{"compound": "SrYAu2Al2", "space_group": "Pmn21", "method": "r2SCAN+rVV10", "remark": "doubtful: it includes the strain energy of another functional's geometry", "formation energy [eV/atom]": -0.74}
{"compound": "orthorhombic digallium pentatelluride", "space_group": "Cmc2_1", "method": "rev-vdW-DF2", "formation energy [eV/atom]": -0.21}
{"compound": "monoclinic CuIrS2", "space_group": "C2/m", "method": "LDA", "remark": "doubtful: it includes the strain energy of another functional's geometry", "formation energy [eV/atom]": -0.31}
{"compound": "Mg6GeO8", "space_group": "Fm-3m", "method": "MACE-MPA-0 (machine-learned potential)", "formation energy [eV/atom]": -2.65}
{"compound": "tetragonal VNi12Ga3", "space_group": "P4/mmm", "method": "LDA", "remark": "doubtful: it includes the strain energy of another functional's geometry", "formation energy [eV/atom]": -0.33}
{"compound": "orthorhombic La4CoBi2", "space_group": "Cmmm", "method": "vdW-DF-cx", "formation energy [eV/atom]": -0.61}
{"compound": "orthorhombic Ru3NiAl6", "space_group": "Amm2", "method": "LDA", "remark": "doubtful: it includes the strain energy of another functional's geometry", "formation energy [eV/atom]": -0.63}
{"compound": "Ru2AlP", "space_group": "Cmcm", "method": "HSE06", "remark": "doubtful: it includes the strain energy of another functional's geometry", "formation energy [eV/atom]": -0.81}
{"compound": "tetragonal Cr3Rh4", "space_group": "I4/mmm", "method": "r2SCAN+rVV10", "remark": "doubtful: it includes the strain energy of another functional's geometry", "formation energy [eV/atom]": 0.09}
{"compound": "hexagonal yttrium selenide fluoride", "space_group": "P-6m2", "method": "vdW-DF-cx", "remark": "doubtful: it includes the strain energy of another functional's geometry", "formation energy [eV/atom]": -3.07}
{"compound": "cubic ZrAuZn2", "space_group": "Fm-3m", "method": "TM", "remark": "doubtful: it includes the strain energy of another functional's geometry", "formation energy [eV/atom]": -0.31}
{"compound": "orthorhombic Sr2TiNbB8", "space_group": "Immm", "method": "TM", "remark": "doubtful: it includes the strain energy of another functional's geometry", "formation energy [eV/atom]": -0.47}
{"compound": "monoclinic Y3Sc5C2N2S4", "space_group": "Cm", "method": "OFR2", "remark": "doubtful: it includes the strain energy of another functional's geometry", "formation energy [eV/atom]": -1.80}
{"compound": "MgSnN2", "space_group": "Pna21", "method": "MS2", "remark": "doubtful: it includes the strain energy of another functional's geometry", "formation energy [eV/atom]": -0.48}
{"compound": "tetragonal ordered Hf0.5Zr1.5TiNi", "space_group": "I4mm", "method": "PBEsol", "formation energy [eV/atom]": -0.19}
{"compound": "HfZr3C2", "space_group": "P-3m1", "method": "PET-OMAD-S (machine-learned potential)", "formation energy [eV/atom]": -0.69}